Simulation summary

## clean wz-ZnO(10-10) surface, F atom (bonded to Mo, and to Zn of the surface; one of 3 alike) of intact adsorbed MoF6, coverage 0.75 × 10¹⁴ cm⁻²
r²SCAN+rVV10 results
remark: at best metastable, as a reacted form is lower; a bond of the surface opens
bond length F-Mo: 2.06 Å
bond length F-Zn (to the surface): 2.09 Å
height above the adsorbate-free surface's top heavy atom: 1.5 Å